Computed values

We ran r²SCAN on Ca<sub>3</sub>LaGa<sub>4</sub> (P4/mmm) and found that its Fermi-level density of states is 0.57 per eV per atom.

We ran r²SCAN on Ag2Au3Sn2 (P-1) and found that its Fermi-level density of states is 0.29 per eV per atom.

When Sn6PoSe5 (C2/m) is calculated with r2SCAN+rVV10, the Fermi-level density of states is 0.002 per eV per atom.

We ran r²SCAN on HfAgAu<sub>6</sub> (C2/m) and found that its Fermi-level density of states is 0.36 per eV per atom.

We ran r²SCAN on YZrIn<sub>6</sub> (P4/mmm) and found that its Fermi-level density of states is 0.35 per eV per atom.

When NdNiC<sub>2</sub> (Amm2) is calculated with r²SCAN, the Fermi-level density of states is 0.38 per eV per atom.

We ran r²SCAN on HfGa<sub>2</sub>Al<sub>8</sub> (Immm) and found that its Fermi-level density of states is 0.37 per eV per atom.

We ran r²SCAN on ScMg5In2 (Amm2) and found that its Fermi-level density of states is 0.42 per eV per atom.